* CoSi (P21/c), (012) surface, no spin: DFT-r2SCAN surface energy per unit area 2.1 J/m²